Computed values

Compound	Symmetry	Case	Theory	Remark	Result
zinc zirconate	R3c	-	r2SCAN meta-GGA	-	heat of formation -2.86 eV atom⁻¹
SiGe7P16	R-3	-	PET-OMat-S (machine-learned potential)	-	modulus of rigidity (Hill average) 49.63 GPa; Hill-averaged Young's modulus 118.4 GPa; elastic stiffness coefficient c11 131.3 GPa; elastic stiffness coefficient c12 32.23 GPa; elastic stiffness coefficient c13 28.94 GPa; elastic stiffness coefficient c33 134.4 GPa
Ba2Pd6GaAs	R-3m	-	HSE06 hybrid DFT	doubtful	computed energy band gap 0.21 eV
Au2CdGeS3Te	Cm	-	SCAN+rVV10	-	computed energy band gap 0.00 eV
CBrN	R3m	-	rVV10	-	hole effective mass (harmonic mean over directions) 1.572 m_e; modulus of rigidity (Hill average) 6.88 GPa; Hill-averaged Young's modulus 17.71 GPa; elastic stiffness coefficient c11 15.79 GPa; elastic stiffness coefficient c12 6.17 GPa
Y2Zn2In	P4/mbm	-	DFT (PBEsol)	doubtful	mean density of states in a window of roughly ±0.2 eV centred on EF 0.768 states/eV per atom
Mo2S2SeTe	-	two-dimensional structure, biaxial strain ε∥ = +1.6%	r2SCAN meta-GGA	-	average electron effective mass 0.47 m_e
BaAg2IrF8	P2/m	-	SOGGA	-	magnetic moment 0.08 μB per atom